Calculated properties

With DFT-r2SCAN, we obtain for the (10-10) facet of R8 germanium (9.4 Å film, hydrogen-capped) (remark: doubtful: it includes the strain energy of another functional's geometry) a surface energy relative to the bulk and H2 molecules of 0.286 J/m².
Calculations on the (110) surface of KInS2 (I-42d) (5.1 Å film) with HSE06@PBE yield an ionization energy of 5.87 eV.
Calculations on the (100) facet of niobium tungsten oxide NbWO<sub>4</sub> (Cmmm) (14.0 Å film) with DFT-PBEsol yield a work function of 4.85 eV.
Calculations on MgNi<sub>2</sub>Sn intermetallic (Fm-3m) with MACE-MPA-0 (machine-learned potential) yield a formation energy of -0.28 eV/atom.
With DFT-PBE, we obtain for the (10-10) facet of dihafnium sulfide (Hf<sub>2</sub>S) (P6<sub>3</sub>/mmc) (5.9 Å film) a work function of 3.96 eV.
Calculations on the (100) facet of cobalt zirconium silicide Co<sub>2</sub>ZrSi<sub>2</sub> (I4/mmm) (7.4 Å film) with DFT-PBE (remark: doubtful: it includes the strain energy of another functional's geometry) yield a surface energy of 2.58 J/m2.
With DFT-PBE, we obtain for the (11-20) surface of Ga2NAs (R3m) (7.2 Å film) (remark: doubtful: it includes the strain energy of another functional's geometry) a surface energy of 0.10 J/m2.
With PET-OMat-S+D3(BJ) (machine-learned potential), we obtain for the Mg(In) defect in Al2 Ga1 In1 O6 (R3, rhombohedral) (1-in-4 replacement) a substitution energy of -1.63 eV.
Calculations on AuCuSn<sub>2</sub> intermetallic (Pnnm) with rev-vdW-DF2 yield a density of states within about 0.2 eV of the Fermi level of 0.321 states/eV per atom.
With PBE+D3, we obtain for the (110) surface of AgCuZn2 (P4/mmm) (6.4 Å film) (remark: doubtful: it includes the strain energy of another functional's geometry) a surface energy of 1.60 J/m2.
With AM05, we obtain for the aluminum vanadium gallium oxide Al<sub>6</sub>VGaO<sub>12</sub> (R3) a largest spin moment on one atom of 1.769 μB.
With DFT-PBEsol, we obtain for Si<sub>3</sub>Ge (P-4m2) an elastic Debye temperature of 519.7 K.
With PBE+D3(BJ), we obtain for the (11-20) facet of Ga<sub>2</sub>NP (R3m) (7.1 Å film) an electron affinity of 4.35 eV.
With EAM (force field), we obtain for CoNiCu (Imm2) (remark: without LO-TO splitting) a highest zone-center phonon frequency of 266 cm-1.
With DFT (LDA), we obtain for NiAl<sub>2</sub> intermetallic (P-3m1) a density of states within about 0.4 eV of the Fermi level of 0.449 states/eV per atom.
Calculations on the (0001) facet of tin dioxide (SnO<sub>2</sub>) (P3<sub>2</sub>21) (6.4 Å film) with DFT-PBE yield a surface energy of 0.76 J/m2.